| crystal | system | method | remark | E(+3/+1) − E_V, with E_V of amorphous InGaZnO4 [eV] |
|---|---|---|---|---|
| N on O's site near the interface of amorphous SiO2 on amorphous InGaZnO4 (model 2) | 1.5 Å into the amorphous InGaZnO4 from interface 1 | hybrid DFT (HSE06) | one site in one model; an unsure charge correction; this method missed its lab check | 1.07 |